Computed values

| crystal | space group | system | theory | remark | result |
|---|---|---|---|---|---|
| β-Si3N4(0001) with surface densities of 6.0 nm⁻² for NH2 and 6.0 nm⁻² for NH | - | band of the symmetric N-C stretch of CH3 bonded to N (2 modes per cell) at the reacting site before the step N-Hf(NH2)(NMe2)2* + NH3 → N-Hf(NH2)2(NMe2)* + HNMe2 (earlier: Hf(NMe2)4 binds at N-H and loses NMe2 as HNMe2, then NH3 replaces the grafted group's NMe2 with NH2, releasing HNMe2), 1.5 nm² supercell | r2SCAN+rVV10 | - | avg. bond length (stretching bonds) 1.446 angstrom; k_∥ (Cartesian, interatomic, along the bond) 20.3 eV/Å²; fraction of the band's vibrational character from the assigned motion 68 % |
| metathesis reaction WH3(O)Cl + SiH4 → WH4(O) + SiH3Cl in the gas phase | - | - | transition-state theory with Eckart tunneling on r2SCAN-D4//ωB97X-D3(BJ) | not checked against measurements | log₁₀[k_∞(100 °C)/(cm³ molec⁻¹ s⁻¹)] -24.7; log₁₀[k_∞(200 °C)/(cm³ molec⁻¹ s⁻¹)] -21.6; log₁₀[k_∞(300 °C)/(cm³ molec⁻¹ s⁻¹)] -20.0; log₁₀[k_∞(400 °C)/(cm³ molec⁻¹ s⁻¹)] -18.9 |
| a parallel bilayer of GaSe sliding from AbbA BccB to AbbA CaaC stacking | - | at -2% biaxial strain, sites lettered from the bottom, anions in capitals | optB86b-vdW | the same calculation in r2SCAN+rVV10 missed its lab check; sensitive to the choice of valence shells | Frenkel–Kontorova soliton width for a shear wall 4.50 nm |
| α-cristobalite SiO2(101) surface with 4.9 single silanol groups per nm² | - | band of the antisymmetric Si-O stretch of O bonded to two Si (one mode per cell) at the reacting site after the step O-SiMe3* + SiH2(NEt2)2 → O-SiH2(NEt2)* + SiMe3(NEt2) (earlier: SiMe3(NMe2) binds at O-H and loses NMe2 as HNMe2), 1.6 nm² supercell | r2SCAN+rVV10 | such values missed their lab check in r2SCAN+rVV10; the product may have lower forms | ν̃_harm 1141 cm^-1; harmonic wavenumber with deuterium substituted for hydrogen 1134 cm^-1 |
| bare Pd(111) | - | surface Pd atom (bonded to 9 Pd, and to 2 Si of the adsorbate; 0.1 Å above the adsorbate-free surface's top heavy atom) beside reacted Si2H6 (split into 2 × SiH (on Pd) and 4 × H (on Pd)), coverage 0.95 per nm² | PBEsol ΔSCF on r2SCAN+rVV10 geometries | its lab check passed, but had no case like this; other products may be lower | Pd 3d5/2 binding energy (referenced to the Fermi level, calibrated to one measured line) 336.36 eV; Pd 3d5/2 relative binding energy (substrate line set to zero) 1.27 eV |
| zinc blende AlN with B on 16.7% of the cation sites and Lu on 16.7% of the cation sites | - | stress-free, one quasi-random Al32B8Lu8N48 cell | r2SCAN+rVV10 | - | crystal volume per cation-sublattice site 21.28 Å3 |
| hexagonal La2O3 | P-3m1 | yttrium-zirconium pair (YLa–ZrLa), charge state 0, total spin 1/2, point group approx. Cs | PBEsol on HSE06 geometries | this charge is never the stable one | net spin magnetization summed over all La sites 0.41 electrons; net spin magnetization summed over all O sites 0.43 electrons; net spin magnetization summed over all Y sites 0.01 electrons; net spin magnetization summed over all Zr sites 0.15 electrons |
| clean β-Ga2O3(010) slab | - | surface Ga atom (bonded to 3 O, and to S of the adsorbate; level with the adsorbate-free surface's top heavy atom; one of 2 alike) beside reacted H2S (split into SH (on Ga) and H (on O)), at a coverage of 0.73/nm² | PBEsol ΔSCF on r2SCAN+rVV10 geometries | its lab check passed, but had no case like this; the surface is metastable, as it has a lower form; its calibration, in a metal, may not carry over; other products may be lower | Ga 2p3/2 binding energy (referenced to the vacuum level of the adsorbate-free surface, calibrated to one measured line) 1122.89 eV |